r2SCAN+U run on orthorhombic Li₃CrF₆ in Pna2₁ finished: volumetric mass density = 3.14 g/cm³, E_hull (compound itself excluded from the hull) = -13 meV per atom
r2SCAN run on rhombohedral BiScS₃ in R3m finished: volumetric mass density = 4.75 g/cm³, cohesive energy of the solid = 4.26 eV atom⁻¹
r2SCAN run on L12 Fe₃Pt finished: volumetric mass density = 11.46 g/cm³, E_hull (compound itself excluded from the hull) = 52 meV per atom, cohesive energy of the solid = 5.07 eV atom⁻¹, electronic DOS g(E_F) = 0.93 per eV per atom
r2SCAN+rVV10 run on tetragonal TiSn₂O₄ in P4₂/mbc finished: volumetric mass density = 5.47 g/cm³, cohesive energy of the solid = 5.58 eV atom⁻¹
r2SCAN run on M'-YTaO₄ in P2/c finished: volumetric mass density = 7.53 g/cm³, cohesive energy of the solid = 7.47 eV atom⁻¹ [measured: YTaO4 (M' monoclinic, P2/c): density 7.55 g/cm³ (lightly doped phosphor)]
r2SCAN+rVV10 run on cubic (SF₃)(BF₄) in P2₁3 finished: volumetric mass density = 1.73 g/cm³, E_hull (compound itself excluded from the hull) = 35 meV per atom, cohesive energy of the solid = 4.05 eV atom⁻¹
PBEsol run on tetragonal TiV₃O in P4/mmm finished: volumetric mass density = 6.10 g/cm³, E_hull (compound itself excluded from the hull) = -7 meV per atom, electronic DOS g(E_F) = 0.60 per eV per atom
r2SCAN+rVV10 run on monoclinic KSbS₂ in C2/c finished: volumetric mass density = 3.26 g/cm³, E_hull (compound itself excluded from the hull) = -24 meV per atom, cohesive energy of the solid = 3.34 eV atom⁻¹ [measured: density 3.26 g/cm³ (monoclinic, X-ray density)]
r2SCAN run on orthorhombic ZnGaO(PO₄) in Pnnm finished: volumetric mass density = 4.24 g/cm³, E_hull (compound itself excluded from the hull) = 79 meV per atom, cohesive energy of the solid = 4.83 eV atom⁻¹
r2SCAN run on triclinic Ti₁₃Co₂ in P1̄ finished: volumetric mass density = 5.05 g/cm³, E_hull (compound itself excluded from the hull) = 97 meV per atom, cohesive energy of the solid = 4.70 eV atom⁻¹, electronic DOS g(E_F) = 1.04 per eV per atom
PBEsol run on monoclinic Cu₂Ta₄O₁₁ in C2/c finished: volumetric mass density = 8.21 g/cm³, E_hull (compound itself excluded from the hull) = 32 meV per atom
r2SCAN run on tetragonal KLaW₂O₈ in I4̄ finished: volumetric mass density = 6.29 g/cm³, E_hull (compound itself excluded from the hull) = 16 meV per atom, cohesive energy of the solid = 6.38 eV atom⁻¹
r2SCAN run on AlB2 in R-3m finished: volumetric mass density = 2.98 g/cm³, E_hull (compound itself excluded from the hull) = 125 meV per atom, cohesive energy of the solid = 5.26 eV atom⁻¹, electronic DOS g(E_F) = 0.20 per eV per atom [measured: AlB2 (P6/mmm): density 3.17 g/cm³ (theoretical density)]
r2SCAN run on orthorhombic Pt₂HfO₆ in Pnnm finished: volumetric mass density = 10.79 g/cm³, E_hull (compound itself excluded from the hull) = 40 meV per atom, cohesive energy of the solid = 5.51 eV atom⁻¹
vdW-DF-cx run on 3R-TaS₂ finished: volumetric mass density = 7.14 g/cm³, E_hull (compound itself excluded from the hull) = 0 meV per atom, electronic DOS g(E_F) = 0.78 per eV per atom [measured: TaS2 (trigonal): density 7.16 g/cm³ (powder, x-ray diffraction)]
r2SCAN run on orthorhombic Ca₆NbO₈ in Cmmm finished: volumetric mass density = 3.64 g/cm³, E_hull (compound itself excluded from the hull) = 91 meV per atom, cohesive energy of the solid = 5.88 eV atom⁻¹
r2SCAN run on trigonal Al₂GeSiAs₂ in P3m1 finished: volumetric mass density = 3.76 g/cm³, cohesive energy of the solid = 3.94 eV atom⁻¹
r2SCAN+U run on monoclinic Sr₃WO₆ in P2₁/c finished: volumetric mass density = 6.10 g/cm³, E_hull (compound itself excluded from the hull) = 5 meV per atom
vdW-DF-cx run on 1T-NbS₂ finished: volumetric mass density = 4.69 g/cm³, E_hull (compound itself excluded from the hull) = 39 meV per atom, electronic DOS g(E_F) = 0.55 per eV per atom [measured: NbS2 (phase not stated): density 4.4 g/cm³]
r2SCAN+U run on FeSn2SbO8 in Cmmm finished: volumetric mass density = 6.47 g/cm³, E_hull (compound itself excluded from the hull) = 8 meV per atom
r2SCAN run on trigonal TbAl₂C₂ in P3̄m1 finished: volumetric mass density = 6.12 g/cm³, E_hull (compound itself excluded from the hull) = 20 meV per atom, electronic DOS g(E_F) = 0.19 per eV per atom
r2SCAN run on monoclinic MgAl₂Zr₇N₁₁ in Cm finished: volumetric mass density = 5.59 g/cm³, E_hull (compound itself excluded from the hull) = 71 meV per atom, cohesive energy of the solid = 6.55 eV atom⁻¹, electronic DOS g(E_F) = 0.19 per eV per atom
r2SCAN+rVV10 run on Cs5As6I in P-6m2 finished: volumetric mass density = 4.36 g/cm³, E_hull (compound itself excluded from the hull) = 135 meV per atom, cohesive energy of the solid = 2.63 eV atom⁻¹
r2SCAN run on ZrCr2 in I41/amd finished: volumetric mass density = 6.45 g/cm³, E_hull (compound itself excluded from the hull) = 120 meV per atom, cohesive energy of the solid = 4.09 eV atom⁻¹, electronic DOS g(E_F) = 0.76 per eV per atom [measured: ZrCr2 (phase not stated): density 6.8 g/cm³]
r2SCAN run on orthorhombic Tm₂BeB₃C₂ in Amm2 finished: volumetric mass density = 7.84 g/cm³, E_hull (compound itself excluded from the hull) = 101 meV per atom, electronic DOS g(E_F) = 0.19 per eV per atom
r2SCAN+D4 run on TeO2 in Pca21 finished: volumetric mass density = 5.95 g/cm³, E_hull (compound itself excluded from the hull) = 74 meV per atom [measured: TeO2 (paratellurite, P41212): density 6 g/cm³ (293 K)]
r2SCAN run on tetragonal Li₃MgPt₂H₁₂ in P4̄m2 finished: volumetric mass density = 5.09 g/cm³, E_hull (compound itself excluded from the hull) = 50 meV per atom, cohesive energy of the solid = 2.89 eV atom⁻¹, electronic DOS g(E_F) = 0.08 per eV per atom
PBEsol run on rhombohedral Fe₄RuSi₅ in R3̄m finished: volumetric mass density = 7.22 g/cm³, E_hull (compound itself excluded from the hull) = 37 meV per atom, electronic DOS g(E_F) = 0.14 per eV per atom
r2SCAN run on PdAu in I41/amd finished: volumetric mass density = 15.57 g/cm³, E_hull (compound itself excluded from the hull) = -11 meV per atom, cohesive energy of the solid = 3.87 eV atom⁻¹, electronic DOS g(E_F) = 0.34 per eV per atom
r2SCAN run on TiVFe4Ge2 in R-3m finished: volumetric mass density = 8.03 g/cm³, E_hull (compound itself excluded from the hull) = 92 meV per atom, cohesive energy of the solid = 4.68 eV atom⁻¹, electronic DOS g(E_F) = 0.43 per eV per atom
r2SCAN+U run on tetragonal LiCoSiO₄ in P4₁22 finished: volumetric mass density = 4.37 g/cm³, E_hull (compound itself excluded from the hull) = 14 meV per atom
PBEsol run on tetragonal Zr₂Ge in I4/mmm finished: volumetric mass density = 7.27 g/cm³, E_hull (compound itself excluded from the hull) = 43 meV per atom, electronic DOS g(E_F) = 0.52 per eV per atom